{"formula": "hcp Zn", "sg": "P63/mmc", "case": "+3.6% uniaxial strain along [11-20], other dimensions held", "xc": "rev-vdW-DF2", "density of states within about 0.2 eV of the Fermi level [states/eV per atom]": 0.215, "mean Fermi velocity [10⁵ m/s]": 13.50, "uniaxial stress, positive in tension [GPa]": 4.944}
{"formula": "CaAl2Si2", "sg": "P-3m1", "xc": "PBEsol", "density of states within about 0.2 eV of the Fermi level [states/eV per atom]": 0.145, "Drude plasma energy (mean over directions) [eV]": 2.366, "Drude plasma energy (along c) [eV]": 1.842, "resistivity times mean free path, ρλ (mean over directions) [10⁻¹⁶ Ω m²]": 50.18, "resistivity times mean free path, ρλ (in the basal plane) [10⁻¹⁶ Ω m²]": 44.39, "resistivity times mean free path, ρλ (along c) [10⁻¹⁶ Ω m²]": 67.89}
{"formula": "diamond cubic tin", "case": "(110) in-plane biaxial strain of +1.6%", "xc": "r2SCAN", "density of states within about 0.2 eV of the Fermi level [states/eV per atom]": 0.043, "energy relative to the unstrained cell [meV/atom]": 4.844, "mean in-plane stress, positive in tension [GPa]": 1.327}
{"formula": "InRh", "sg": "Pm-3m", "case": "on the lattice of YRh", "xc": "r2SCAN", "density of states within about 0.2 eV of the Fermi level [states/eV per atom]": 0.660, "mean Fermi velocity [10⁵ m/s]": 3.686, "Drude plasma energy (mean over directions) [eV]": 4.314, "resistivity times mean free path, ρλ (mean over directions) [10⁻¹⁶ Ω m²]": 13.48}